* antipolar orthorhombic (Pbca) ZrO2 with Se on 1.56% of the anion sites, stress-free, Zr32O63Se cell: r²SCAN+rVV10 effective coordination number (ECN) of Zr 6.7, average bond length of Zr 2.155 Å, effective coordination number (ECN) of O 3.4, average bond length of O 2.151 Å, effective coordination number (ECN) of Se 3.6, average bond length of Se 2.548 Å
* the reaction Ir(cod)(Cp)* → Ir(cyclo[CCH2CH2CHCHCH2CH2CH])(Cp)* + H* on Ir(211) precovered with 7.7 NH per nm², 1.82 nm² cell, cod: 1,5-cyclooctadiene: rev-vdW-DF2 (remark: this method missed its lab check on clean surfaces' barriers; an adsorbate's ring lies on the surface, and has nearly left its metal) activation energy from the adsorbed reactant 1.06 eV
* Ta(CH3)3Cl2_ad → Ta(CH3)2Cl2_ad + CH3_ad on I-precovered TaSi2(10-12) (Si-term., 6.5 I_ad/nm²), periodic surface cell of 1.53 square nanometres: RPBE//rev-vdW-DF2 (remark: the surface itself rearranges; the layer rearranges into a higher form than its reference, and a lower one may exist; the search may have missed a lower arrangement of the layer; only an estimate, as no saddle converged) transition-state level on the energy profile, with the gas-phase reactant as zero 3.09 eV
* 3C-silicon carbide, Zn_Si, total magnetic moment 2 μB for q = 0 and 1 μB for q = -1: HISS ΔQ (0/-1) 1.16 amu^½ Å, ΔR_max between charge states 0 and -1 0.11 Å
* α-quartz SiO2 (P3221), F on O's site next to Mg on Si's site, net spin 1 μB at charge 0 and 0 μB at charge -1: DD-r²SCAN (remark: such values missed their lab check) Franck–Condon shift dFC in charge state 0, from the geometry of charge state -1 1.55 eV, Huang-Rhys parameter for charge state 0, from the relaxed geometry of charge state -1 35, ħΩ (charge 0, 0/-1 configuration coordinate) 38 meV, Franck–Condon shift dFC in charge state -1, from the geometry of charge state 0 1.69 eV, Huang-Rhys parameter for charge state -1, from the relaxed geometry of charge state 0 32, ħΩ (charge -1, 0/-1 configuration coordinate) 47 meV
* α-alumina, Re_Al, charge -1, spin 1/2, about C1 symmetry, nucleus: O with 3 Al at 1.81 to 2.01 Å and 1 Re at 2.08 Å, 2.08 Å from the atom with the most spin: HSE p-projected spin magnetization within the atom's PAW sphere 0.019 electrons
* gallium oxide (C2/m), isostructural with β-Ga2O3, b < c < a setting, β = 104°, [001] compressive loading, remaining stresses relaxed to zero: HSE06 on r²SCAN geometries (remark: past the first instability in r2SCAN; on a coarse k-mesh that may miss the band edges) energy gap Eg at the strain of maximum r2SCAN stress 1.36 eV
* amorphous In-Ga-Zn oxide (In:Ga:Zn = 1:1:4), In atom (bonded to 5 O; 3.91 Å from the defect) at interstitial H (charge +1; as a hydroxyl; nearest metals Zn at 2.4 Å, Zn at 2.4 Å, Zn at 2.4 Å, Zn at 2.6 Å and In at 2.7 Å): r²SCAN (remark: such values missed their lab check, which had only other elements; a learned potential made the glass; includes a lasting rearrangement of the glass) ¹¹⁵In nuclear quadrupole coupling constant (C_Q) -182 MHz, quadrupolar asymmetry 0.13